DFT results

formula, symmetry, theory, remark, result
α-SnTe, -, RPA@r²SCAN, doubtful: it includes the strain energy of another functional's geometry, energy relative to the rocksalt structure -0.95 meV/atom
MgTaNi2, "P4/mmm, #123", mBEEF, -, volume 14.6 Å³/atom
RbMg4P2As, P4/mmm, LDA, without LO-TO splitting, highest zone-center phonon frequency 355 cm-1
Hg2WO4, "C2/c, #15", HSE06, -, calculated band gap 2.95 eV